{"formula": "third transition state in the aqueous cleavage of the Si-O bond of SiF₃-OSiF₃ (a cluster model of SiO₂) by water (helped by H₃PO₄)", "case": "3 further explicit waters, etchant at 1 mol/L, associative path; at this point: Si-O breaks and H transfer", "xc": "ωB97M-V/SMD//B3LYP-D4", "Si-O Wiberg bond order (bond to the leaving group)": 0.21, "IAO partial charge of the central Si [e]": 2.07, "charge of the departing O atom in the intrinsic atomic orbital basis [e]": -0.97}
{"formula": "a-HfO₂-coated a-InGaZnO₄", "case": "Ga atom (bonded to 4 O at 1.82 to 1.88 Å; 2.7 Å from the defect's centre; 5.8 Å into the amorphous InGaZnO4 from the other interface) at an O vacancy (charge +2; 6.5 Å into the amorphous InGaZnO4 from the interface) in a stack", "xc": "r2SCAN ΔSCF on HSE06 geometries", "remark": "atoms' shifts narrowly missed their lab check; one small model of the interface", "Ga 2p core-level shift relative to the same atom in the defect-free structure [eV]": 0.46}
{"formula": "monoclinic ZrO2", "sg": "P21/c", "case": "Ca on Zr's site next to Si on Zr's site, charge -1, spin 1/2, about C1 symmetry, nucleus: Zr with 7 O at 2.07 to 2.26 Å, 2.26 Å from the atom with the most spin", "xc": "HSE06", "remark": "this charge is never the stable one; the isotropic part is numerically unsure by about 3 MHz; the isotropic part lacks core polarization", "smallest-magnitude principal value of the ⁹¹Zr hyperfine tensor [MHz]": 11.2, "intermediate-magnitude principal value of the ⁹¹Zr hyperfine tensor [MHz]": 12.1, "largest-magnitude principal value of the ⁹¹Zr hyperfine tensor [MHz]": 13.0}
{"formula": "beta-Ga2O3", "sg": "C2/m", "case": "Li on Ga's site next to interstitial H, charge 0, spin 1/2, on the Ga site with 4 O at a mean 1.84 Å, about C1 symmetry, nucleus: Ga with 4 O at 1.82 to 1.86 Å, 3.3 Å from the atom with the most spin", "xc": "DD-PBE0 on HSE06 geometries", "e²qQ/h for ⁶⁹Ga [MHz]": 17.1, "site spin magnetisation (Voronoi-cell integration) [electrons]": -0.002}
{"formula": "rock-salt TaC", "case": "Hf_Ta", "xc": "r2SCAN", "remark": "not checked against measurements", "triply degenerate eigenvalue of the elastic dipole tensor (> 0 for dilatation of the crystal) [eV]": 4.8}
{"formula": "the transition state of the gas-phase protolysis Ta(CH3O)Cl4 + CH3OH → Ta(CH3O)2Cl3 + HCl", "case": "singlet path", "xc": "ωB97X-D3(BJ)", "imag. freq. (abs. value) [cm^-1]": 387, "total Hirshfeld charge of the reactant 1 fragment [e]": -0.02}
{"formula": "monoclinic HfO2", "sg": "P21/c", "case": "Sc on Hf's site, charge +1, spin 1, about C1 symmetry, nucleus: Hf with 7 O at 2.04 to 2.24 Å, 2.16 Å from the atom with the most spin", "xc": "r2SCAN on HSE06 geometries", "remark": "a lower, rearranged state exists; the isotropic part lacks core polarization", "isotropic hyperfine coupling constant of ¹⁷⁷Hf [MHz]": -8.82, "¹⁷⁷Hf anisotropic hyperfine parameter b (A∥ = a + 2b) [MHz]": -0.32}
{"formula": "gaseous SiH3(StBu)", "case": "name: (tert-butanethiolato)silane", "xc": "G0W0@ωB97X-D3(BJ)//ωB97X-D3(BJ)", "remark": "not checked against measurements", "electron binding energy of occupied level 13, numbered downward from the highest with degenerate levels taken together [eV]": 21.9, "electron binding energy of occupied level 14, numbered downward from the highest with degenerate levels taken together [eV]": 22.6, "electron binding energy of occupied level 15, numbered downward from the highest with degenerate levels taken together [eV]": 26.0}
{"formula": "β-Si₃N₄(0001) slab capped with 6.0 NH₂/nm² and 6.0 NH/nm²", "case": "etch step (*N)2(*NH)ZrF + HF(g) → (*N)2ZrF2···*NH2 (HF adding across the Zr-N back bond (to *NH); Zr in place of the reacting Si atom; the site also has a dative bond to *NH), supercell cross-section 1.50 nm²", "xc": "transition-state theory on RPBE//r2SCAN+rVV10", "remark": "r2SCAN+rVV10 missed its lab check on barriers", "log10 reaction rate (s⁻¹ per free site, from gas, 1 Torr, 250 °C)": -0.3, "log10 reaction rate (s⁻¹ per free site, from gas, 1 Torr, 600 °C)": 1.1, "log10 k (k in s⁻¹, reaction from the adsorbed state, 25 °C)": 0.6, "log10 k (k in s⁻¹, reaction from the adsorbed state, 250 °C)": 6.1, "log10 k (k in s⁻¹, reaction from the adsorbed state, 600 °C)": 9.0}
{"formula": "hydroxylated rutile SnO2(110), with 4.7 terminal OH and 4.7 bridging OH per nm²", "case": "reaction O-H* + O-SnI3* → (O)2SnI2* + HI (later ligand exchange; following O-H* + SnI4 → O-SnI3* + HI; the grafted Sn is bonded to one O and one OH of the surface), 1.29 nm² cell", "xc": "HSE06-D3(BJ)//r2SCAN+rVV10", "remark": "r2SCAN+rVV10 missed its lab check on barriers; a lower path may exist; sensitive to the slab's thickness; the saddle may be that of another motion", "E_act [eV]": 1.22, "reverse reaction barrier, largest minimum-to-saddle-point rise [eV]": 0.03, "E_a,overall incl. desorption (largest energy increase from any state to a later one) [eV]": 1.57}
{"formula": "HF attack on cluster-modeled low-k organosilicate (Si(CH₃)(OH)₂-OSiH₃) in water with Si-O bond rupture", "case": "2 extra explicit H2O, [etchant] = 1 M, associative pathway", "xc": "ωB97M-V/SMD//B3LYP-D4", "remark": "this method missed its lab check; in ωB97M-V/SMD it lies below a neighboring minimum, so is no barrier from that side", "ΔG(separated reactants → Si-O cleavage TS3) at 25 °C [kJ/mol]": 43.8}
{"formula": "gas-phase dissociation W(CO)5(NMe3) → W(CO)4(NMe3) + CO", "xc": "PBE0-D3(BJ)//ωB97X-D3(BJ)", "remark": "not checked against measurements", "bond dissociation energy (BDE) at 0 K [eV]": 1.82}
{"formula": "H₂O₂/NH₃ oxidation of the Ge-H bond in the SiGe cluster model GeH₂(SiH₃)-H, in water", "case": "3 extra explicit H2O, preassociated etchant at 1 mol/L, concerted oxidation", "xc": "ωB97M-V/SMD//B3LYP-D4", "remark": "this method missed its lab check", "electronic energy of the reactant complex relative to the isolated reactants [kJ/mol]": -22.5, "electronic energy of the product complex relative to the isolated reactants [kJ/mol]": -383.7}
{"formula": "As-site-doped InAs (F-43m) with 5.6×10²⁰ Sn atoms per cm³ (3.12% of that sublattice)", "case": "ordered neutral dopants, r2SCAN+rVV10 lattice parameters of the pristine host, spin-orbit coupling neglected", "xc": "TASK on r2SCAN geometries", "remark": "not checked against measurements", "hole Fermi energy E_v − E_F of the undoped host at equal hole density in the rigid-band approximation [eV]": 0.188, "DOS at the Fermi level in the rigid-band approximation (undoped host, same hole density) [per eV per cm³]": 4.5e+21}
{"formula": "Hf(NMe2)4 adsorbed on GaN(0001), with three F for every four top Ga atoms", "case": "0.95 intact molecules per nm²", "xc": "r2SCAN+rVV10", "remark": "partly dissociated, with a bond stretched by over 18%; the slab has an unscreened polarization field; a bond of the surface opens", "slab deformation energy [eV]": 3.37, "adsorbate distortion energy [eV]": 3.14, "adsorbate-surface interaction energy relative to the deformed fragments [eV]": -11.72, "change in nonlocal dispersion energy on adsorption [eV]": -1.13}
{"formula": "ZrO₂:(Sc,V) in the polar Pca2₁ phase, on 6.25% and 6.25% of cation sites respectively", "case": "zero external stress, single Zr₂₈Sc₂V₂O₆₄ SQS cell, concerted ferroelectric switching by O migration across the cation layers via Pbcm", "xc": "r2SCAN+rVV10", "remark": "this method missed its lab check; real films switch at far lower fields", "forward intrinsic coercive field (maximum-slope estimate from the switching path) [MV/cm]": 10.1, "intrinsic switching field from the maximum slope of the energy path, backward [MV/cm]": 11.5}